| Crystal | Symmetry | System | Functional | Remark | Result |
|---|---|---|---|---|---|
| ZrB₂ | P6/mmm, hexagonal | Sn diffusion by exchange with a vacancy, on Zr's site, paired with a vacancy of Zr | PBEsol on r²SCAN geometries | not checked against measurements; activation energies built on it missed their lab check | in-plane migration barrier, (001) plane 5.30 eV; upper-bound activation energy for migration in three dimensions 8.80 eV; highest transition-state energy among the impurity hops, referenced to the ground-state impurity–vacancy complex 0.83 eV |
| Ti₂CN | I4₁/amd, tetragonal | diffusion of Ti-site Re via Ti vacancies, an ordered alloy | PBEsol on r²SCAN geometries | not checked against measurements; activation energies built on it missed their lab check | diffusion barrier along [100] 4.60 eV; upper-bound activation energy for migration in three dimensions 5.10 eV; highest transition-state energy among the impurity hops, referenced to the ground-state impurity–vacancy complex 4.50 eV |
| diffusion of the pair of substitutional Cu and a vacancy on Si sites along the (011) twin boundary in MnP-type NiSi | - | - | PBEsol | not checked against measurements; a path might leave an antisite behind | diffusion barrier along [100] 1.39 eV; lowest-direction migration energy relative to bulk 0.25 eV; migration barrier in the easiest direction minus the bulk's, plus the segregation energy -0.09 eV |
| Nb₄N₃ | I4/mmm, tetragonal | Sn diffusion by exchange with a vacancy, on Nb's site, paired with a vacancy of Nb | r²SCAN | not checked against measurements; activation energies built on it missed their lab check | in-plane migration barrier, (001) plane 3.59 eV; upper-bound activation energy for migration in three dimensions 4.25 eV; highest transition-state energy among the impurity hops, referenced to the ground-state impurity–vacancy complex 1.65 eV |
| Nb₂N | P3̄1m, trigonal | Ir diffusion by exchange with a vacancy, on Nb's site, paired with a vacancy of Nb | r²SCAN | not checked against measurements; activation energies built on it missed their lab check | in-plane migration barrier, (001) plane 2.93 eV; upper-bound activation energy for migration in three dimensions 3.07 eV; highest transition-state energy among the impurity hops, referenced to the ground-state impurity–vacancy complex 2.23 eV |
| Ti₂AlC | P6₃/mmc, hexagonal | Sb diffusion by exchange with a vacancy, on Al's site, paired with a vacancy of Al | optB86b-vdW on r²SCAN geometries | not checked against measurements; activation energies built on it missed their lab check | in-plane migration barrier, (001) plane 0.84 eV; highest transition-state energy among the impurity hops, referenced to the ground-state impurity–vacancy complex 0.77 eV |
| diffusion of the pair of substitutional Pd and a vacancy on Ni sites along the Σ5 (310)[001] symmetric tilt grain boundary in CsCl-type NiAl | - | - | RPBE | not checked against measurements; a path might leave an antisite behind; a lower path may exist | diffusion barrier along [13̄0] 2.97 eV; lowest-direction migration energy relative to bulk -0.66 eV; migration barrier in the easiest direction minus the bulk's, plus the segregation energy -1.35 eV |
| RuAl | Pm3̄m, cubic | Si diffusion by exchange with a vacancy, starting from Si on Ru's site and a vacancy of Ru, whose lowest pair has Si moved to Al's site | optB86b-vdW on r²SCAN geometries | not checked against measurements; activation energies built on it missed their lab check | 3D migration barrier 2.03 eV; highest transition-state energy among the impurity hops, referenced to the ground-state impurity–vacancy complex 1.95 eV |
| RuSi | Pm-3m | Al migration by the vacancy mechanism, on Si's site, paired with a vacancy of Si | RPBE on r²SCAN geometries | not checked against measurements; activation energies built on it missed their lab check | 3D migration barrier 2.36 eV; highest transition-state energy among the impurity hops, referenced to the ground-state impurity–vacancy complex 2.36 eV |
| Pd₂Si | P6̄2m, hexagonal | Be diffusion by exchange with a vacancy, on Pd's site, paired with a vacancy of Pd | RPBE on r²SCAN geometries | not checked against measurements; the whole cell distorts, so it may depend on the cell's size; activation energies built on it missed their lab check | in-plane migration barrier, (001) plane 0.79 eV; upper-bound activation energy for migration in three dimensions 0.93 eV; highest transition-state energy among the impurity hops, referenced to the ground-state impurity–vacancy complex 0.41 eV |
| cubic Sc2O3 | Ia-3 | W migration by the interstitial mechanism, path: the lowest for long-range travel, charge +2 | HSE06 | not checked against measurements | migration energy 2.91 eV; migration volume (positive if pressure raises the barrier) -1.7 Å3 |
| PtAl2 | Fm-3m | Co migration by the vacancy mechanism, on Al's site, paired with a vacancy of Al | optB86b-vdW on r²SCAN geometries | not checked against measurements; activation energies built on it missed their lab check | diffusion barrier along [11̄0] 1.28 eV; upper-bound activation energy for migration in three dimensions 1.28 eV; highest transition-state energy among the impurity hops, referenced to the ground-state impurity–vacancy complex 1.31 eV |